an N dangling bond (backed by two Si) with added H near the interface of Si3N4 on Si(001), 4.2 Å into the amorphous Si3N4 from interface 2 / HISS (remark: one site in one model; a lower structure may be missing; not checked against measurements) / ΔE_pass (molecular H2 reference, E_F at Si midgap, negative if exothermic): -1.82 eV
SiO2 on Si0.75Ge0.25(110) coherently strained to Si, Si dangling bond (backed by three Si, a centre of the Pb family) with added H near the interface, 0.8 angstroms inside the Si0.75Ge0.25 from interface 2 / HISS (remark: one site in one model; a lower structure may be missing; the same calculation in HSE06 missed its lab check) / passivation reaction energy relative to H2 molecules, with the Fermi level at Si0.75Ge0.25 midgap (negative if exothermic): -1.16 eV
V_O–H complex near the a-SiO2/a-InGaZnO4 interface, 1.6 Å from interface 1 on the amorphous SiO2 side / HSE06 hybrid DFT (remark: one site in one model; the passivant doesn't stay bonded at the defect; an unsure charge correction; not checked against measurements) / reaction energy of passivation with H2 as the atomic reservoir, E_F at midgap of amorphous InGaZnO4 (negative if exothermic): -1.16 eV
dangling bond on oxygen bridging two hafnium atoms, with hydrogen introduced, near the interface of an amorphous HfO2 film on a single layer of WSe2, 1.4 Å from interface 2 on the amorphous HfO2 side / HISS (remark: one site in one model; a lower structure may be missing; not checked against measurements) / passivation reaction energy (negative if exothermic) exchanging atoms with H2 molecules (Fermi level at mid-gap of monolayer WSe2): -1.13 eV
V_O + H near the interface of a-Al2O3 on bixbyite In2O3(001), 1.2 Å from interface 1 on the amorphous Al2O3 side / HSE06 hybrid DFT (remark: one site in one model; a lower structure may be missing; the passivant doesn't stay bonded at the defect; includes a wider rearrangement of the stack; its depth differs with its charge; not checked against measurements) / reaction energy of defect passivation against H2 molecules, with E_F half the band gap below the conduction band edge of bixbyite-structured In2O3 (negative for an exothermic reaction): -2.20 eV
V_O–H complex near the a-HfO2/a-In3GaZn2O8 interface, 5.1 Å from interface 1 on the amorphous HfO2 side / HSE06 hybrid DFT (remark: one site in one model; the defect moves or rebonds away from this site; a lower structure may be missing; the passivant doesn't stay bonded at the defect; not checked against measurements) / reaction energy of passivation with H2 as the atomic reservoir, E_F at midgap of amorphous In3GaZn2O8 (negative if exothermic): -1.38 eV
aluminum substituting for gallium together with added hydrogen near the amorphous Al2O3/amorphous InGa3Zn2O8 interface, 0.3 Å from interface 1 on the amorphous InGa3Zn2O8 side / HISS (remark: one site in one model; not checked against measurements) / reaction energy of passivation with H2 as the atomic reservoir, E_F at midgap of amorphous InGa3Zn2O8 (negative if exothermic): -2.05 eV
Zn vacancy containing extra H near the interface of amorphous Al2O3 on amorphous InGaZn4O7, 2.4 Å from interface 1 on the amorphous InGaZn4O7 side / HISS (remark: one site in one model; includes a wider rearrangement of the stack; not checked against measurements) / reaction energy of passivation with H2 as the atomic reservoir, E_F at midgap of amorphous InGaZn4O7 (negative if exothermic): -2.36 eV